First-principles data

AgAuP3 (C2/m)
functional: r2SCAN
average Bader charge of Ag: 0.21 e
average Bader charge of Au: -0.13 e
average Bader charge of P: -0.03 e